Calculated properties

formula; symmetry; case; method; remark; result
Fe₂Pd₉Bi; P4/mmm, tetragonal; -; WC; -; "DOS within ~0.4 eV of E_F 0.858 states/eV per atom; spin polarization near E_F -41.28 %; largest local magnetic moment (spin contribution) 3.436 μ_B"
HfTiGaC; P-3m1; Ge substituting for C (next to 6 Ti), 1 in 8; rev-vdW-DF2; doubtful: it includes the strain energy of another functional's geometry; substitution energy E_sub 3.05 eV
InAl₂NP₂; Imm2, orthorhombic; (100) face, 5.6 Å thick film; PBEsol; -; conduction band minimum below the vacuum level 4.56 eV
Lu2Rh5B4; Fmmm; -; WC; -; DOS within ~0.4 eV of E_F 0.325 states/eV per atom
Ti₂PtSi₂; P4/mbm, tetragonal; -; r²SCAN+SOC; -; E_f -0.94 eV atom⁻¹
TiSSe; -; point defect As_S in a sheet, 1 of 12 replaced; LDA; -; electron work function 5.75 eV
CoGa2; I4/mmm; (100) surface, 7.9 Å film; TM; doubtful: it includes the strain energy of another functional's geometry; surface energy per unit area 1.66 J/m2
BiInO₃; R3c, rhombohedral; (112̄0) face, 8.8 Å thick film; PBEsol; -; ionization potential (IP) 5.82 eV